compound	symmetry	functional	result
ZrCu2As2	P-3m1	r²SCAN	density 7.14 g/cm³; energy above competing phases -2 meV/atom; cohesive energy 4.42 eV/atom; states at Fermi level 0.12 per eV per atom
lithium hexafluorotitanate	P-31m	r2SCAN+rVV10	formation energy -3.54 eV per atom
TiN (2 nm) with Y at the Σ5(210) GBs	-	VASP (PBEsol), unrelaxed	log10 of the lifetime in hours 1.21; solution energy of copper 0.184 eV; migration barrier of copper 1.41 eV; boundary energy 2.21 J/m²
Li2SO4·H2O	P21	r²SCAN	magnetic moment 0.00 μB per atom